Simulation summary

| formula | symmetry | method | formation energy per atom [eV/atom] |
|---|---|---|---|
| Au3Si | P63/mmc | r2SCAN+SOC | 0.21 |
| Cs2MgPbS4 | I-42m | HSE | -0.97 |